Simulation summary

| formula | system | functional | remark | Bader charge on O in the core-hole state, including the charge of the hole [e] | adsorbate's uptake of Bader electrons in response to core ionisation (overstates the charge transfer) |
|---|---|---|---|---|---|
| α-cristobalite SiO2(101) with 4.9 single silanols per nm² | O atom (in HIOSb; bonded to H and Sb; accepting an H bond from O, donating an H bond to O) of the adsorbed product of the step O-SbI2* + H2O → O-SbI(OH)* + HI (earlier: SbI3 binds at O-H and loses I as HI), coverage 0.61 per nm² | r²SCAN on r²SCAN+rVV10 geometries | the product may have lower forms; less sure, as electrons probably drifted into a level that the hole pulls down | -0.82 | 0.17 |